Calculated properties

Crystal, Space group, Method, Theoretical electronic band gap [eV]
Ti2MoB4, No. 59, r²SCAN, 0.00
EuFeC2, No. 38, r²SCAN, 0.00
RbZnP, No. 194, r²SCAN+rVV10, 1.08
RbScS2, No. 166, HSE06, 2.80
CsTl4F5, No. 12, HSE06, 3.37
MoPtAl6, Pmn21, r²SCAN, 0.52
α-quartz BeF2, No. 152, HSE06, 10.91
Cl2·H2O, No. 4, r²SCAN, 3.04
NaSc2I6, No. 143, HSE06, 1.30
LiCdVO4, Cmcm, HSE06, 4.46
Yb2GeS4, No. 11, HSE06, 1.82
YCoSn, No. 62, PBE, 0.00